DFT results

* gaseous IrCl3, 10 Pa in 100 Pa of N2: ωB97M-V//PBE0-D3(BJ) (remark: not checked against measurements; an entropy counts only the lowest spin's states; spin-contaminated; a ground state's spin is unsure) log10 of the equilibrium fraction of formula units that are monomers (100 °C) -6.5, log10 of the equilibrium fraction of formula units that are monomers (200 °C) -3.6, log10 of the equilibrium fraction of formula units that are monomers (300 °C) -1.7, log10 of the equilibrium fraction of formula units that are monomers (400 °C) -0.4